DFT results

Ga₃NP₂ (space group I4̄m2) by DFT-HSE06 => calculated bandgap energy 1.11 eV
Zr₃C₂ (space group P3̄m1), +1.5% (112̄0) biaxial strain by vdW-DF2 => mean atomic volume 16.9 Å^3/atom
KZnHgAlS₄ (space group C2) by PET-MAD-S 1.6 (machine-learned potential) (remark: doubtful: the cell and its end members may not have kept one structure) => formation energy referenced to the I222 phases of KHg₂AlS₄ and KZn₂AlS₄ 7.359 meV per atom
Sn₃InO (space group Pm3̄m), +1% (001) biaxial strain by DFT (LDA) => lowest ω_opt(Γ) (< 0 if imaginary) -179.4 1/cm
CaV₂O₆ (space group C2/m), -1.5% (001) biaxial strain by HSE06+BSE => binding energy of the first direct exciton 1.779 eV, optical gap (lowest bright exciton) 2.753 eV, BSE refractive index at 589 nm 2.137
Cd₂HgS₂Te (space group P3m1) by DFT-PBEsol (remark: without LO-TO splitting) => maximum zone-center phonon frequency (no LO-TO splitting) 284 1/cm
CaSn₂Se₂S (space group Amm2) by optB88-vdW => formation energy from the elements -1.10 eV per atom
In₄GaP₃Sb₂ (space group R3m), +1.6% (112̄0) biaxial strain by PET-OMAD-S (machine-learned potential) => E_strained − E_unstrained 4.166 meV per atom, ⟨σ_∥⟩ (tension positive) 1.473 GPa
CuAl₃As₂S₂ (space group P4̄m2) by DFT-r2SCAN => mean atomic volume 20.5 Å^3/atom
CdZn₃Hg₂S₅Se (space group Cm), +2.4% (001) biaxial strain by DFT-HSE06 (remark: without LO-TO splitting) => maximum zone-center phonon frequency (no LO-TO splitting) 307 1/cm
VGa₂F₄ (space group I4/mmm) by DFT-r2SCAN => lowest ω_opt(Γ) (< 0 if imaginary) 50.25 1/cm
Mg3Sc2Ru (space group P4/mmm) by r²SCAN-L => mean atomic volume 20.6 Å^3/atom